Simulation summary

When Br incorporated on the Te sublattice (Br(Te)) (site 2 of 2) in tetragonal ordered Cs0.5K0.5NaTe [P4mm, tetragonal] (site fraction 1/8) is calculated with HSE, the computed widest DOS gap near the Fermi level E_F is 2.399 eV and the computed E_LUMO − E_HOMO is 0.000 eV.